Task: estimate the r²SCAN result for the (011) surface of Cs4NaSnWO3F9 (Pm).
Answer: surface energy γ 0.22 J/m^2

Task: estimate the r2SCAN+rVV10 result for a (211) slab of ordered In0.5Al0.5P (I-42d, No. 122).
Answer: surface energy γ 1.20 J/m^2

Task: estimate the r²SCAN result for a (111) slab of Ni4GaSi7 (P-43m, No. 215) (spin polarisation off).
Answer: surface energy γ 1.22 J/m^2

Task: estimate the r²SCAN result for a (121) slab of Ga3BO6 (Pnma, No. 62).
Answer: surface energy γ 1.33 J/m^2